{"formula": "Li2TiF6", "sg": "Fm-3m", "xc": "DFT (PBEsol)", "remark": "without LO-TO splitting", "highest Γ-point phonon frequency [cm-1]": 635}